First-principles data

formula, space group, case, method, remark, result
reaction Hf(CH3O)(MeCp)2(NH)* → Hf(MeCp)2(NH)* + CH3O* on Hf/N-terminated HfN(100), -, -, harmonic transition-state theory on RPBE//rev-vdW-DF2, "the barrier may be too low, as DFT didn't follow the whole path", "200 °C forward rate constant, log10(k/s⁻¹) 8.7; 300 °C forward rate constant, log10(k/s⁻¹) 9.4; 400 °C forward rate constant, log10(k/s⁻¹) 9.9"
H₂O* on Mo₃Si(110) (Si-terminated) with 11.8 O per nm² pre-adsorbed, -, 1.35 nm² cell, rev-vdW-DF2, the surface itself rearranges; an adsorbed state may be short-lived; the layer has a lower arrangement that the search missed, shortest O–Si bond length between adsorbate and surface 1.88 angstrom; longest oxygen-hydrogen bond length in the adsorbate 1.04 angstrom
In–O bond cleavage by H₃PO₄ in the indium silicate cluster model In(OH)₂(H₂O)-OSi(OH)₃ in aqueous solution, -, "3 further explicit waters, etchant at 1 mol/L, a path on which the metal first binds the new group", LC-ωPBE-D3(BJ)/SMD//B3LYP-D4, "this method missed its lab check; the metal has fewer neighbors than in many solids, so may react far more easily than its film; the metal may hold too few waters; ωB97M-V's barriers on metals are below measured ones; forms with a further bridge, which can be much lower, were left out", ΔG‡ at 25 °C (maximum rise in G from the reactants or any prior minimum) 50.8 kJ mol⁻¹; log10(k_Eyring/s⁻¹) per bond at 25 °C with 1 mol/L etchant 3.9
Nb₇B₄C₄, Immm, "r2SCAN structure, axes a < b < c", PBEsol, -, ballistic conductance per unit area across the (111) plane 0.429 ×10¹⁵ S/m²
the third transition state in the aqueous cleavage of the Si-O bond of Si(OH)3-OSi(CH3)3 (a cluster model of a silylated oxide or low-k film) by water (helped by H3PO4), -, "3 further explicit waters, etchant at 1 mol/L, associative path; at this point: Si-O breaks", ωB97M-V/SMD//B3LYP-D4, -, Si–O(leaving group) Wiberg bond index 0.20; q_IAO(central Si) 1.91 e; IAO-derived partial atomic charge on the O being displaced -0.85 e
"initially bare GaAs(110), after adsorbing 4.4 Br per nm²", -, "reaction 1/2 Br2(g) → Br(surface), 1.35 nm² cell", r2SCAN+rVV10, "this method missed its lab check on metals; a rebuilt layer, which a real surface needn't reach", "integral reaction energy at this coverage, averaged from zero coverage -1.68 eV; mean differential reaction energy over the coverage step from 3.0 per nm² to this coverage -1.56 eV"
amorphous In-Ga oxide (In:Ga = 1:1), -, "Ga atom (bonded to 5 O; 2.78 Å from the defect) at interstitial H (charge +1; as a hydroxyl; nearest metals Ga at 2.5 Å, In at 2.7 Å, In at 2.7 Å, Ga at 2.8 Å and In at 3.1 Å)", HSE06 on r2SCAN geometries, such values missed their lab check; a learned potential made the glass, ⁷¹Ga NMR quadrupolar coupling parameter C_Q -21.4 MHz
monoclinic HfO₂, P2₁/c, "P dopant on an O site, threefold O site, charge -1, P relaxed off the site, no free-carrier scattering, 1e20 defects/cm³", HSE06 (partly with r2SCAN force constants) + T-matrix and Boltzmann transport, the same calculation in r2SCAN missed its lab check on dopants that give free carriers; the host's anharmonic force constants fit less well than usual, average phonon-defect scattering rate at 1.5 THz due to the mass difference only 0.0088 ns⁻¹; average phonon-defect scattering rate at 2 THz due to the mass difference only 0.028 ns⁻¹; average phonon-defect scattering rate at 3 THz due to the mass difference only 0.19 ns⁻¹; average phonon-defect scattering rate at 4 THz due to the mass difference only 1.9 ns⁻¹; average phonon-defect scattering rate at 6 THz due to the mass difference only 15 ns⁻¹; average phonon-defect scattering rate at 8 THz due to the mass difference only 25 ns⁻¹
dissociation of adsorbed HCOOH to adsorbed HCO and OH on the Mo(110) surface with (CH₃)₃CN preadsorbed at a coverage of 1.7 nm⁻², -, 1.75 nm² cell, optB88-vdW//rev-vdW-DF2, the same calculation in rev-vdW-DF2 missed its lab check on clean surfaces' barriers; the clean surface's cell may differ in width, "TS energy shift, covered minus clean surface, gas-referenced -0.02 eV"
(101) surface of α-cristobalite SiO₂ with 4.9 Q³ silanols per nm², -, "reaction O-H* + POCl3 → O-POCl2* + HCl (first ligand exchange), 1.63 nm² cell", HSE06-D3(BJ)//r2SCAN+rVV10, r2SCAN+rVV10 missed its lab check on barriers, energy barrier relative to the adsorbed reactants 1.61 eV; TS energy relative to isolated reactants 0.86 eV; reverse energy barrier from the product state before desorption 2.21 eV
beta-Ga2O3, C2/m, "Li on Ga's site next to Si on Ga's site, charge -1, at a 4-fold site of Ga and a 6-fold site of Ga, C1 symmetry, local vibrational mode: the 3rd highest of 4, mainly a stretch of O-Si", r2SCAN, "its lab check passed, but had no case like this", harmonic frequency 860 1/cm; harmonic wavenumber for ²⁸Si → ³⁰Si isotopic substitution at the Si atom of the defect 853 1/cm; harmonic vibrational frequency with ¹⁸O substituted for ¹⁶O at an O site 1.65 Å from the defect Si atom 839 1/cm
bixbyite In₂O₃(111) hydroxylated to 3.4 bridging OH groups per nm², -, "band of the antisymmetric Si-C stretch of CH3 bonded to Si (mixed with the rock of CH3 bonded to Si; one mode per cell) at the reacting site after the step O-H* + SiMe3(NMe2) → O-SiMe3* + HNMe2, 1.8 nm² cell", rev-vdW-DF2, not checked against measurements; the product may have lower forms, IIR per cell (E ⊥ surface) 0.0 km/mol
aqueous oxidation of the Ge-Ge bond of Ge(OGeH3)(GeH3)2-GeH3 (a cluster model of germanium under its native oxide) by H2O2, -, "3 further explicit waters, etchant at 1 mol/L, an alternative to the lowest path found, multistep oxidation", r2SCAN-D4/SMD//B3LYP-D4, this method missed its lab check; ωB97M-V's barriers for Ge and SiGe are far above those from measured etch rates, ΔG‡ at 25 °C (maximum rise in G from the reactants or any prior minimum) 114.8 kJ mol⁻¹
"Hf₀.₇₅Zr₀.₂₅O₂ with the monoclinic P21/c structure, Ca acceptors on 6.25% of the cation sublattice, O-site vacancies (3.12%) providing charge compensation", -, "stress-free, one quasi-random Hf23Zr7Ca2O62 cell", r2SCAN+rVV10, not checked against measurements, shortest pseudocubic lattice parameter 5.116 angstrom; intermediate axis length of the pseudocubic unit cell 5.208 angstrom; long-axis lattice parameter of the pseudocubic cell 5.285 angstrom
amorphous InGaZnO₄ surface with 6.9 OH groups per nm², -, "band of the bend of OH bonded to Ga and In (the higher in wavenumber of 2 such; one mode per cell) at the reacting site after the step O-ZrCl3* + H2O → O-ZrCl2(OH)* + HCl (earlier: ZrCl4 binds at O-H and loses Cl as HCl), 1.2 nm² cell", rev-vdW-DF2, "not checked against measurements; one small patch, and a learned potential made the glass; other bonds also changed, which the equation doesn't show; the product may have lower forms", IIR per cell (E ⊥ surface) 4.5 km/mol
amorphous In-Ga-Zn oxide (In:Ga:Zn = 2:1:3), -, "In atom (with a share of the trapped electrons; neighbours O at 2.17, 2.21 and 2.23 Å; nearest metal Zn at 2.85 Å; 1.56 Å from the defect) at an O vacancy holding one H (charge -1; as H on metal; the missing O was bonded to 1 In and 3 Zn; nearest metals In at 1.6 Å, Zn at 2.0 Å, Zn at 2.0 Å, Zn at 2.2 Å and Zn at 3.1 Å)", HSE06 ΔSCF on r2SCAN geometries, "not checked against measurements; a learned potential made the glass; it may ionize in a larger cell; metals trap two of the electrons, and in HSE06 such forms are almost never as stable as charge +1; without the cell's charged background, about 0.2 eV higher per unit of positive charge", XPS chemical shift ΔEb of the In 3d level relative to its mean in the defect-free film -0.20 eV
reaction AlF* → Al* + F* on Al-terminated D023-ZrAl3(110), -, -, RPBE//rev-vdW-DF2, this method puts whole depositions too far uphill, ΔrE for separately adsorbed species -0.17 eV
"Si(100)-(2×1), with one H on each dimer atom", -, "C atom (in C5H12CuNO; bonded to 3 H and N; one of 2 alike) of the adsorbed product of the step Si-H* + Cu(dmap)2 → Si-Cu(dmap)* + Hdmap (dmap = 1-dimethylamino-2-propoxo), coverage 0.85 per nm²", HSE06 ΔSCF on r2SCAN+rVV10 geometries, "its lab check passed, but had no case like this; the product may have lower forms", binding energy Eb of the carbon 1s level with respect to the vacuum level of the surface without adsorbates (calibrated to one measured line) 290.62 eV
Al3Sc, Pm-3m, "randomly placed interstitial F atoms, 12.0 per 100 lattice sites", PBEsol, the interstitials may not be on their most stable site; not fully relaxed, "rms displacement u_rms of atoms from their lattice sites 0.21 angstrom; ε_max, largest principal strain against the volume-matched perfect crystal, in any cell, ±2 pp 0.5 %; average number of Al neighbors per interstitial atom 2.3; average number of Sc neighbors per interstitial atom 0.9"
TaN, P-62m, Cr interstitial, RPBE on r2SCAN geometries, not checked against measurements; may not be converged with the cell's size, Cr defect formation energy (reference: elemental bulk Cr) 7.34 eV
van der Waals bilayer of monolayer H-MoTe₂ on polar monolayer Ga₂Te₃ in the α-In₂Se₃ structure, -, "2×2 on √3×√3 cells, rotated by 30°, the polar layer strained to fit, as the polar layer's dipole switches from away from H-MoTe2 to toward it", HSE06-D3(BJ) on r2SCAN+rVV10 geometries, not checked against measurements, energy change per unit area 2.07 meV Å⁻²; change in the electric potential rise from the lower to the upper vacuum region 1.717 V
freestanding (-111)-oriented monoclinic ZrO₂ (P21/c) thin film with a thickness of 6 cation layers, -, "2×1 cell, bare, doped with 2 Y for Zr and 1 O vacancy per 89 Å² cell, dopants in the middle layers", r2SCAN+rVV10, not checked against measurements, dissolution energy of bixbyite Y₂O₃ with displaced host cations forming monoclinic ZrO₂ 0.752 eV per Y; magnitude of the change in the vacuum-level step ΔE_vac due to doping 0.14 eV
heavily Cd-doped InAlP₂ (P-4m2) with 3.12% substitution on the In sublattice (3.4×10²⁰ cm⁻³), -, "ordered alloy, periodic array of neutral dopants, at the undoped r2SCAN lattice, no spin-orbit coupling", r2SCAN, the same calculation in HSE06 missed its lab check, calculated doping-induced band gap change between the host-like band edges -0.041 eV
SiC, F-43m, "Ti on Si's site at the C core of the Lomer edge dislocation, Burgers vector 1/2⟨110⟩, line along ⟨110⟩, glide plane (001), core structure: 5/7 ring, one defect per 12.3 Å of line", r2SCAN, the crystal between the cell's cores is strongly sheared, "nearest-neighbour distance of Ti in the bulk, charge state 0 2.00 angstrom; Löwdin partial charge of Ti in the bulk for the 0 charge state 1.16 e; relaxation volume in the bulk, charge state 0 5.3 Å³"
In-Ga-O in the amorphous phase (In:Ga at. ratio 3:1), -, "Ga atom (bonded to 4 O at 1.80 to 1.88 Å), defect-free, quenched sample 7", LAK on r2SCAN geometries, such values missed their lab check; a learned potential made the glass, ⁷¹Ga NMR quadrupolar coupling parameter C_Q 17.9 MHz
amorphous In-Ga-Zn oxide (In:Ga:Zn = 1:4:1), -, "O atom (bonded to 1 In and 2 Ga; 2.76 Å from the defect) at an O vacancy (charge +2; the missing O was bonded to 1 In, 1 Ga and 1 Zn; nearest metals Ga at 2.4 Å, Zn at 2.6 Å, In at 2.6 Å, Ga at 2.8 Å and Ga at 2.9 Å)", HSE06 on r2SCAN geometries, such values missed their lab check; a learned potential made the glass, NQCC C_Q for ¹⁷O 5.93 MHz
SiO₂ film on the Si(111) substrate, -, O atom (bonded to 2 Si at 1.63 to 1.66 Å with an angle of 137°; 3.3 Å from the defect's centre; 0.8 Å into the amorphous SiO2 from the interface) at interstitial H (charge 0; spin moment 1 μB; 2.0 Å into the amorphous SiO2 from the interface) in a stack, HSE06 ΔSCF, atoms' shifts narrowly missed their lab check; one small model of the interface; the mean of any spin-split line; a bond of the stack has broken, O 1s BE shift vs. the same atom without the defect 0.01 eV
a single Mg adatom on Re(0001), -, -, transition-state theory on PBEsol with r2SCAN+rVV10's prefactor, "the same calculation in r2SCAN+rVV10 missed its lab check on barriers; only a scale, as the barrier is under 3 kT", single-path hopping rate in the most favorable direction at 250 °C 3.1e+11 s⁻¹; single-path hopping rate in the most favorable direction at 400 °C 5.1e+11 s⁻¹
hydrogenated amorphous silicon carbide (SiC:H) with 42% H (modelled as Si40C44H60), -, "reaction Si-H + HBr → Si-Br + H2 of one molecule with one Si-H bond, at one 1.49 Å bond picked for a low product, with the attacked Si bonded to 1 H and 3 C, and the leaving H to 1 Si", r2SCAN on r2SCAN+rVV10 geometries, not checked against measurements; the glass is a bond-switching model, ΔE(free molecule + empty glass → pre-reaction complex) 0.59 eV
(2×1)-reconstructed Si₀.₅Ge₀.₅(100) surface with each dimer atom terminated by one chlorine atom, -, "etch step (*Si)GeCl3 + H(g) → *Si• + GeHCl3(g) (H• breaking the last Ge-Si back bond, from the Ge side; once the site has reacted with 2 Cl2), at a site with one Ge that starts bonded to Cl at 2.18, Cl at 2.18, Cl at 2.20, Cl at 2.77 and Si at 2.53 Å, whose 2.53 Å bond breaks, 1.22 nm² cell", HSE06-D3(BJ)//r2SCAN+rVV10, "includes the strain of a crowded layer; its k-points omit Γ, so the gap may be too wide; one random arrangement of the alloy", "calculated electronic gap of the starting thin slab model, counting surface states 1.97 eV; vacuum-referenced highest occupied eigenvalue of the slab prior to the step -6.87 eV; energy of the lowest unoccupied state of the initial slab, referenced to vacuum -4.90 eV"
Zr(N(CH3)2)3Cp adsorbed on Si-terminated ZrSi2(021) (axes c < a < b), -, -, rev-vdW-DF2, this method missed its lab check on binding energies, harmonic Gibbs free energy of adsorption at 10 Pa and 200 °C 0.32 eV; harmonic Gibbs free energy of adsorption at 10 Pa and 300 °C 0.66 eV; harmonic Gibbs free energy of adsorption at 10 Pa and 400 °C 0.99 eV
"Ge(001)-(2×1), bare except at the reaction site", -, "reaction SiHCl2* → SiCl2* + H* (decomposition of an adsorbed fragment; the group's H moves to a surface Ge atom that is bonded to its site, and its Si atom bonds to a surface Ge atom that is bonded to its site) at neighbouring atoms of two dimers in one row (Ge-SiHCl2 and Ge-H), 2.56 nm² cell", r2SCAN+rVV10, this method missed its lab check on barriers; the reference surface relaxed to a lower form, ΔE‡ 0.80 eV; activation energy of the reverse reaction 0.65 eV